{"compound": "PtB2S4O16", "space_group": "P-1", "method": "r2SCAN+rVV10 and r2SCAN", "electron Fröhlich coupling constant": 9.83, "Fröhlich polaron coupling constant for holes": 10.3, "average longitudinal optical (LO) phonon energy [meV]": 108}
{"compound": "scandium tungsten oxide Sc2WO6", "space_group": "P321", "method": "DFT (r2SCAN)", "average self-force constant of Sc [N/m]": 218, "average self-force constant of W [N/m]": 607, "average self-force constant of O [N/m]": 226}
{"compound": "ZnGeAsP", "space_group": "R3m", "system": "at 300 K", "method": "DFT (r2SCAN)", "median free path ℓ of the phonons that carry heat [nm]": 160, "v_median of heat-carrying phonons [km/s]": 2.5, "median lifetime of heat-carrying phonons [ps]": 64}
{"compound": "bismuth aluminum chromium oxide BiAlCrO6", "space_group": "P42nm", "method": "DFT (r2SCAN)", "root-mean-square displacement of Bi along one axis at 298 K [Å]": 0.057, "root-mean-square displacement of Al along one axis at 298 K [Å]": 0.062, "root-mean-square displacement of Cr along one axis at 298 K [Å]": 0.056, "root-mean-square displacement of O along one axis at 298 K [Å]": 0.072}